DFT results

With PBEsol, we obtain for Fe substituting for Ir in IrPt2 (P-3m1) (1 in 9) a substitution energy E_sub of -0.7 eV.

With r2SCAN, we obtain for Pd7InSb2As2 (C2/m) a DOS within ~0.4 eV of E_F of 0.330 states/eV per atom.

With HSE12s, we obtain for ZrSnSe4 (Cmc21) a calculated band-gap energy of 1.0 eV.

Calculations on a neutral Sn vacancy defect in Co3BSn (Pm-3m) (supercell size: 35 atoms) with r2SCAN yield a mean radial displacement of the defect's first coordination shell (positive outward) of 0.057 angstrom and a maximum host-atom displacement of 0.084 angstrom.

Calculations on a (1 0 0)-oriented monoclinic NaNiO2 surface (slab thickness = 5.0 Å) with LDA yield a largest on-site spin moment of 0.603 Bohr magnetons.

Calculations on a neutral Cd vacancy (site 2 of 4) in MgCd2ZnO4 (P3m1) (48-atom cell) with r2SCAN+D3(BJ) (remark: doubtful: the moment doesn't fit the electron count, so bands are partly filled on this k-mesh) yield a net spin magnetic moment per cell of 1.742 Bohr magnetons and a largest on-site spin moment of 0.354 Bohr magnetons.

Calculations on a (1 1 0)-oriented HfTi2V2N5 surface (I4/mmm) (slab thickness = 8.5 Å) with PET-OMat-S (machine-learned potential) yield a specific surface energy of 0.9 J/m².

With r2SCAN, we obtain for Sc3MnC3 (Cmcm) a DOS within ~0.4 eV of E_F of 0.528 states/eV per atom.

With PBEsol, we obtain for a Na atom occupying a Ti lattice site in Ti2Ag (I4/mmm) (1 out of 18) a substitution energy E_sub of 2.3 eV.

Calculations on CrFePd6 (P4/mmm) with MACE-MPA-0 (machine-learned potential) yield an incompressibility of 163 GPa.

With HSE06, we obtain for a (0 0 1)-oriented chi-Fe5C2 surface (slab thickness = 12.2 Å) (remark: doubtful) a WF of 4.2 eV.

With PBEsol, we obtain for a neutral S vacancy (site 6 of 10) in V3S5 (P1) (32-atom cell) a DOS within ~0.4 eV of E_F of 0.441 states/eV per atom, a spin polarisation in the vicinity of the Fermi level of 14.28 %, a net spin magnetic moment per cell of 0.574 Bohr magnetons and a largest on-site spin moment of 0.682 Bohr magnetons.